Formula, Symmetry, Functional, Conduction-band effective mass [m0]
KRbAg2O4, Amm2, r2SCAN, 1.29